DFT results

With r2SCAN, we obtain for an O atom (bonded to 3 In and 1 Zn; 3.84 Å from the defect) at interstitial H (charge -1; as a hydroxyl; nearest metals In at 2.6 Å, In at 2.7 Å, In at 2.7 Å, In at 2.7 Å and In at 2.7 Å) in amorphous oxide with a metal composition of In:Ga:Zn = 4:1:1 (remark: such values missed their lab check; a learned potential made the glass; the structure isn't a minimum in HSE06; it may ionize in a larger cell; metals trap two of the electrons, and in HSE06 such forms are almost never as stable as charge +1) a C_Q(¹⁷O) of -0.72 MHz and an EFG tensor asymmetry of 0.73.
With HSE06 on r2SCAN geometries, we obtain for an O atom (bonded to 3 In and 1 Zn; 3.00 Å from the defect) (the higher in coupling of 2 such) at an O vacancy (charge +2; the missing O was bonded to 1 In and 2 Zn; nearest metals In at 2.2 Å, Zn at 2.3 Å, Zn at 2.5 Å, In at 3.2 Å and In at 3.7 Å) in amorphous In-Zn oxide (In:Zn = 5:1) (remark: such values missed their lab check; a learned potential made the glass) a C_Q(¹⁷O) of 2.04 MHz.
Calculations on an O atom (bonded to 2 Ga and 2 Zn at 1.92 to 2.09 Å) in amorphous oxide of Ga and Zn in the atomic ratio 1:1 (defect-free, quenched sample 8) with r2SCAN (remark: such values missed their lab check; a learned potential made the glass) yield a C_Q(¹⁷O) of 3.16 MHz and an EFG tensor asymmetry of 0.52.
With r2SCAN, we obtain for an O atom (bonded to 3 Ga at 1.86 to 1.90 Å) (the higher in coupling of 2 such) in amorphous form of Ga₂O₃ (defect-free, quenched sample 8) (remark: such values missed their lab check; a learned potential made the glass) a C_Q(¹⁷O) of 5.98 MHz and an EFG tensor asymmetry of 0.10.
Calculations on an O atom (bonded to 3 In and 1 Zn; 2.64 Å from the defect) at an O vacancy holding one H (charge +1; as H on metal; the missing O was bonded to 3 In and 1 Zn; nearest metals In at 2.1 Å, In at 2.2 Å, Zn at 2.2 Å, In at 2.4 Å and Ga at 2.9 Å) in amorphous oxide with a metal composition of In:Ga:Zn = 3:1:1 with r2SCAN (remark: such values missed their lab check; a learned potential made the glass) yield a C_Q(¹⁷O) of 2.35 MHz and an EFG tensor asymmetry of 0.59.
Calculations on an O atom (bonded to 2 In and 1 Ga; 3.90 Å from the defect) at interstitial H (charge -1; as a hydroxyl; nearest metals Ga at 2.3 Å, Ga at 2.4 Å, In at 2.8 Å, In at 3.0 Å and In at 3.1 Å) in amorphous oxide of In and Ga in the atomic ratio 3:1 with LAK on r2SCAN geometries (remark: such values missed their lab check; a learned potential made the glass; it may ionize in a larger cell; metals trap two of the electrons, and in HSE06 such forms are almost never as stable as charge +1) yield a C_Q(¹⁷O) of 3.79 MHz.
With r2SCAN, we obtain for an O atom (bonded to 1 In and 2 Ga; 3.65 Å from the defect) at an O vacancy with one H 2.1 Å away (charge -1; as H on metal; the missing O was bonded to 1 In and 2 Ga; the metals nearest to the vacant site are Ga at 1.4 Å, In at 1.7 Å, Ga at 2.5 Å, Ga at 3.4 Å and Ga at 3.4 Å) in amorphous oxide of In and Ga in the atomic ratio 1:1 (remark: such values missed their lab check; a learned potential made the glass; the structure isn't a minimum in HSE06; metals trap two of the electrons, and in HSE06 such forms are almost never as stable as charge +1) a C_Q(¹⁷O) of 6.29 MHz and an EFG tensor asymmetry of 0.34.
Calculations on an O atom (bonded to 1 In and 3 Zn; 3.55 Å from the defect) at an O vacancy (charge +2; the missing O was bonded to 1 In, 1 Ga and 2 Zn; nearest metals Zn at 2.1 Å, Zn at 2.3 Å, In at 2.4 Å, Ga at 2.4 Å and Zn at 3.3 Å) in amorphous oxide with a metal composition of In:Ga:Zn = 2:1:3 with r2SCAN (remark: such values missed their lab check; a learned potential made the glass) yield a C_Q(¹⁷O) of -3.20 MHz and an EFG tensor asymmetry of 0.31.
Calculations on an O atom (neighbours In at 2.08 Å (which has 5 O), In at 2.10 Å (4 O), In at 2.27 Å (4 O), In at 2.30 Å (5 O); 2.69 Å from the defect) at an O vacancy (charge 0; the missing O was bonded to 3 In and 1 Zn; nearest metals Zn at 1.5 Å, In at 2.1 Å, In at 2.1 Å, In at 2.6 Å and In at 3.5 Å) in amorphous In-Ga-Zn oxide (In:Ga:Zn = 2:1:1) with r2SCAN (remark: such values missed their lab check; a learned potential made the glass; it may ionize in a larger cell; the sign means little, as η is near 1) yield a C_Q(¹⁷O) of -2.21 MHz and an EFG tensor asymmetry of 1.
Calculations on an O atom (bonded to 1 In and 2 Ga; 3.53 Å from the defect) at interstitial H (charge -1; as a hydroxyl; nearest metals Ga at 2.3 Å, Ga at 2.7 Å, Ga at 2.7 Å, Ga at 2.7 Å and In at 2.8 Å) in amorphous oxide of In and Ga in the atomic ratio 1:5 with LAK on r2SCAN geometries (remark: such values missed their lab check; a learned potential made the glass; metals trap two of the electrons, and in HSE06 such forms are almost never as stable as charge +1; includes a lasting rearrangement of the glass) yield a C_Q(¹⁷O) of 5.31 MHz.
Calculations on an O atom (bonded to 1 In and 3 Zn at 1.99 to 2.15 Å) in amorphous oxide of In and Zn in the atomic ratio 1:5 (defect-free, quenched sample 4) with r2SCAN (remark: such values missed their lab check; a learned potential made the glass) yield a C_Q(¹⁷O) of -1.82 MHz and an EFG tensor asymmetry of 0.10.
Calculations on an O atom (bonded to 1 In, 1 Ga and 1 Zn at 1.84 to 2.08 Å) in amorphous In-Ga-Zn oxide (In:Ga:Zn = 1:2:1) (defect-free, quenched sample 7) with HSE06 on r2SCAN geometries (remark: such values missed their lab check; a learned potential made the glass) yield a C_Q(¹⁷O) of 3.95 MHz.
Calculations on an O atom (bonded to 2 Ga and 1 Zn at 1.81 to 2.07 Å) in amorphous Ga-Zn oxide (Ga:Zn = 5:1) (defect-free, quenched sample 7) with r2SCAN (remark: such values missed their lab check; a learned potential made the glass; the sign means little, as η is near 1) yield a C_Q(¹⁷O) of -5.28 MHz and an EFG tensor asymmetry of 0.98.
With LAK on r2SCAN geometries, we obtain for an O atom (bonded to 1 In and 2 Ga; 3.58 Å from the defect) at an O vacancy holding one H (charge -1; as H on metal; the missing O was bonded to 1 In and 2 Ga; nearest metals In at 1.8 Å, Ga at 1.8 Å, Ga at 2.4 Å, Zn at 2.8 Å and In at 2.9 Å) in amorphous In-Ga-Zn oxide (In:Ga:Zn = 2:3:1) (remark: such values missed their lab check; a learned potential made the glass; metals trap two of the electrons, and in HSE06 such forms are almost never as stable as charge +1) a C_Q(¹⁷O) of 4.34 MHz.
With r2SCAN, we obtain for an O atom (bonded to 1 In and 3 Ga at 1.95 to 2.34 Å) in amorphous oxide of In and Ga in the atomic ratio 2:1 (defect-free, quenched sample 3) (remark: such values missed their lab check; a learned potential made the glass; the sign means little, as η is near 1) a C_Q(¹⁷O) of -2.21 MHz and an EFG tensor asymmetry of 0.98.
Calculations on an O atom (bonded to 1 In and 3 Zn; to 2 In and 2 Zn without the defect; 3.30 Å from the defect) at an O vacancy with one H 2.5 Å away (charge -1; as H on metal; the missing O was bonded to 2 In, 1 Ga and 1 Zn; the metals nearest to the vacant site are In at 1.8 Å, In at 1.9 Å, In at 2.7 Å, In at 3.3 Å and Ga at 3.6 Å) in amorphous oxide with a metal composition of In:Ga:Zn = 5:1:3 with LAK on r2SCAN geometries (remark: such values missed their lab check; a learned potential made the glass; it may ionize in a larger cell; metals trap two of the electrons, and in HSE06 such forms are almost never as stable as charge +1) yield a C_Q(¹⁷O) of -2.13 MHz.
With HSE06 on r2SCAN geometries, we obtain for an O atom (bonded to 2 In and 1 Ga; 2.78 Å from the defect) at an O vacancy holding one H (charge -1; as H on metal; the missing O was bonded to 2 In and 1 Ga; nearest metals In at 1.6 Å, Ga at 1.8 Å, In at 2.5 Å, Ga at 3.1 Å and Ga at 3.3 Å) in amorphous oxide of In and Ga in the atomic ratio 1:2 (remark: such values missed their lab check; a learned potential made the glass; metals trap two of the electrons, and in HSE06 such forms are almost never as stable as charge +1) a C_Q(¹⁷O) of 4.69 MHz.
Calculations on an O atom (bonded to 1 In, 1 Ga and 2 Zn at 1.81 to 2.48 Å) in amorphous oxide with a metal composition of In:Ga:Zn = 1:3:2 (defect-free, quenched sample 8) with HSE06 on r2SCAN geometries (remark: such values missed their lab check; a learned potential made the glass) yield a C_Q(¹⁷O) of -2.62 MHz.
Calculations on an O atom (bonded to 3 In and 1 Zn; 3.50 Å from the defect) at an O vacancy holding one H (charge +1; as H on metal; the missing O was bonded to 3 In and 1 Zn; nearest metals Zn at 1.8 Å, In at 2.2 Å, In at 2.3 Å, In at 2.8 Å and In at 2.9 Å) in amorphous oxide of In and Zn in the atomic ratio 1:1 with HSE06 on r2SCAN geometries (remark: such values missed their lab check; a learned potential made the glass) yield a C_Q(¹⁷O) of 3.42 MHz.
With LAK on r2SCAN geometries, we obtain for an O atom (bonded to 1 In and 3 Zn; 3.49 Å from the defect) at an O vacancy with one H 2.2 Å away (charge -1; as H on metal; the missing O was bonded to 2 Ga and 1 Zn; the metals nearest to the vacant site are Ga at 1.6 Å, Ga at 1.6 Å, Zn at 2.1 Å, Ga at 3.2 Å and Zn at 3.4 Å) in amorphous InGaZnO4 (cooled at 3 K/ps) (remark: such values missed their lab check; a learned potential made the glass; metals trap two of the electrons, and in HSE06 such forms are almost never as stable as charge +1; the sign means little, as η is near 1) a C_Q(¹⁷O) of -0.96 MHz.
With HSE06 on r2SCAN geometries, we obtain for an O atom (bonded to 1 In, 1 Ga and 1 Zn at 1.85 to 2.08 Å) in amorphous oxide with a metal composition of In:Ga:Zn = 1:1:2 (defect-free, quenched sample 7) (remark: such values missed their lab check; a learned potential made the glass) a C_Q(¹⁷O) of 4.14 MHz.
With HSE06 on r2SCAN geometries, we obtain for an O atom (bonded to 3 In and 1 Zn at 2.09 to 2.18 Å) in amorphous oxide with a metal composition of In:Ga:Zn = 3:2:1 (defect-free, quenched sample 8) (remark: such values missed their lab check; a learned potential made the glass) a C_Q(¹⁷O) of 2.62 MHz.
Calculations on an O atom (bonded to 2 In, 1 Ga and 1 Zn; 3.42 Å from the defect) at an O vacancy holding one H (charge -1; as H on metal; the missing O was bonded to 3 In and 1 Zn; nearest metals In at 1.8 Å, In at 2.2 Å, Zn at 2.2 Å, In at 2.3 Å and Zn at 3.7 Å) in amorphous oxide with a metal composition of In:Ga:Zn = 2:1:2 with LAK on r2SCAN geometries (remark: such values missed their lab check; a learned potential made the glass; it may ionize in a larger cell; metals trap two of the electrons, and in HSE06 such forms are almost never as stable as charge +1) yield a C_Q(¹⁷O) of -2.17 MHz.
With r2SCAN, we obtain for an O atom (bonded to 3 In and 1 Zn at 2.02 to 2.18 Å) in amorphous In-Ga-Zn oxide (In:Ga:Zn = 5:1:6) (defect-free, quenched sample 6) (remark: such values missed their lab check; a learned potential made the glass) a C_Q(¹⁷O) of 2.05 MHz and an EFG tensor asymmetry of 0.77.